DFT results

When a (110)-oriented surface of yttrium molybdenum nitride (YMoN$_3$) (space group C2/c, no. 15) is calculated with DFT-r2SCAN, the specific surface energy is 1.16 J/m2.
When AuIn$_{32}$As$_7$P$_{24}$ (space group Cmm2, no. 35) is calculated with r²SCAN+rVV10, the elastic shear modulus is 29 GPa and the elastic modulus (E) is 76 GPa.
We ran r²SCAN+rVV10 on β-cesium antimony chloride and found that its formation enthalpy is -1.72 eV per atom.
We ran DFT-r2SCAN on cesium calcium fluoride (Cs$_3$Ca$_2$F$_7$) (space group I4/mmm, no. 139) and found that its net magnetization is 0.00 Bohr magnetons per atom.